Formula & Space group & Case & Functional & Remark & Result \\
\hline
TlAl2CAs & P4mm & +1% biaxial strain in the (001) plane & DFT (LDA) & doubtful & average DOS within approximately ±0.2 eV of the Fermi level 0.103 states/eV per atom \\
Ti6BSnSi & P-6 & - & DFT (r2SCAN) & - & average DOS within approximately ±0.2 eV of the Fermi level 0.544 states/eV per atom \\
GaAlNAs & R3m & - & r2SCAN+D3(BJ) & - & average DOS within approximately ±0.2 eV of the Fermi level 0.126 states/eV per atom \\
TiSi3C3Sn & P3m1 & - & DFT (LDA) & - & average DOS within approximately ±0.2 eV of the Fermi level 0.397 states/eV per atom; maximum local spin moment 0.000 Bohr magnetons \\
TiCr2Ge6 & C222 & - & DFT (PBEsol) & - & average DOS within approximately ±0.2 eV of the Fermi level 0.411 states/eV per atom; spin polarization near the Fermi level -5.58 %; maximum local spin moment 1.069 Bohr magnetons \\
Pd3In2CuSn2 & Pmm2 & at the lattice parameters of Pd3Ag2CuSn2 & DFT (r2SCAN) & - & average DOS within approximately ±0.2 eV of the Fermi level 0.257 states/eV per atom \\
Nb2Si3C5 & R3m & -1% uniaxial strain along [0001] & revTPSS & - & average DOS within approximately ±0.2 eV of the Fermi level 0.335 states/eV per atom \\
ZnCdO2 & P4/mmm & (100) biaxial strain, ε = +3.6% & DFT (r2SCAN) & - & average DOS within approximately ±0.2 eV of the Fermi level 0.053 states/eV per atom; ΔE vs. the undeformed cell 22.72 meV per atom; half-trace of the in-plane stress tensor (compression negative) 8.582 GPa \\
LaSi2 & I4/mmm & - & DFT (r2SCAN) & - & average DOS within approximately ±0.2 eV of the Fermi level 0.380 states/eV per atom; average Fermi velocity 7.702 10⁵ m/s \\
Ni4SiGe3 & Pm & uniaxial ε_[010] = +2%, ε_⊥ = 0 & DFT (PBEsol) & - & average DOS within approximately ±0.2 eV of the Fermi level 0.299 states/eV per atom; axial stress under uniaxial loading (tensile positive) 4.147 GPa \\
Cd3In & Pm-3m & - & rev-vdW-DF2 & - & average DOS within approximately ±0.2 eV of the Fermi level 0.362 states/eV per atom; average Fermi velocity 13.77 10⁵ m/s \\
Nb5VN3 & Cm & (001) biaxial strain, ε = -1.5% & DFT (PBE) & - & average DOS within approximately ±0.2 eV of the Fermi level 0.440 states/eV per atom; ΔE vs. the undeformed cell 8.474 meV per atom; half-trace of the in-plane stress tensor (compression negative) -6.980 GPa \\